Computed values

Calculations on the (103) surface of Ba2Mn3Sb2O2 (I4/mmm) (ending in MnO over BaMn) with DFT (r2SCAN) yield an E_vac − E_F of 2.65 eV.
Calculations on S_{Si} in La4O7S3Si2 (I41/amd) (growth conditions most conducive to defect formation) with r²SCAN with HSE06 band edges (remark: further charges may be stable) yield a ΔE_f(q = +2) with the Fermi energy at the VBM of -0.23 eV and a ΔE_f(q = 0) with the Fermi energy at the VBM of 2.70 eV.
With r²SCAN+rVV10, we obtain for the (001) face of Ba7Se5Te (Cmcm) (terminated by BaTe over Ba) an E_vac − E_F of 2.32 eV.
With r²SCAN on a learned potential's paths, we obtain for Ge migration by the interstitial mechanism in YFeGe2 (P21/m) (path: the easiest) a migration energy barrier of 0.16 eV.
With r²SCAN+rVV10, we obtain for a random alloy of Mo0.75Nb0.25Se2 (P63/mmc) a mean nearest-neighbor Mo–Se bond distance of 2.53 angstrom and a mean nearest-neighbor Nb–Se bond distance of 2.58 angstrom.
Calculations on the (001) face of Bi2MgS4 (C2/m) (terminated by S over Bi, from the bulk band edges) with DFT (r2SCAN) yield a VBM depth below vacuum of 5.47 eV.
With DFT (r2SCAN), we obtain for the (112) surface of La2CuAl7 (P4mm) (ending in half a plane of Al over Al and La2Al4) an E_vac − E_F of 3.88 eV.
With r²SCAN with HSE06 band edges, we obtain for Al_{Ge} in Ge3O8Sn (Immm) (crystallographic site 4f, (x, y, z) = (0.25, 0.5, 0)) (remark: further charges may be stable) a zero-phonon line (ZPL) for electron capture at q = 0 of 2.41 eV, a Franck-Condon shift d_FC for capture of an electron by a center of charge 0 of 1.11 eV, a mean phonon energy E_ph for capture of an electron by the 0 charge state of 62 meV, a S (Huang–Rhys, lower bound) for e⁻ capture at q = 0 of 18.0, a classical barrier for electron capture by multiphonon emission at a center of charge 0 of 0.38 eV and an E_em (radiative e⁻ capture, initial charge 0) of 1.30 eV.
With r²SCAN with HSE06 band edges, we obtain for v_{Te} in O9P2Te2 (Cc) (on the 4a site, fractional coordinates 0.03, 0.47, 0.06) (remark: further charges may be stable) a (0/−1) thermodynamic transition level above the valence band edge of 1.40 eV, a (0/−1) thermodynamic transition level below the conduction band edge of 3.67 eV, a (−1/−2) thermodynamic transition level above the valence band edge of 1.53 eV, a (−1/−2) thermodynamic transition level below the conduction band edge of 3.54 eV, a (−2/−4) thermodynamic transition level above the valence band edge of 2.50 eV and a (−2/−4) thermodynamic transition level below the conduction band edge of 2.57 eV.
With DFT (r2SCAN), we obtain for the (110) face of Fe4HfTa (F-43m) (terminated by 2 Fe over HfTaFe2) an E_vac − E_F of 4.09 eV.
With DFT (r2SCAN), we obtain for a dilute La solute in Ti7TaC8 (Fm-3m) (remark: it replaces Ti) a dissolution enthalpy under solute-saturated conditions of 5.56 eV and a solute relaxation volume of 17.7 Å³ per solute atom.
Calculations on the (101) face of As4SiSnZn2 (I-4) (terminated by Zn over As, from the bulk band edges) with DFT (r2SCAN) yield a VBM depth below vacuum of 5.01 eV.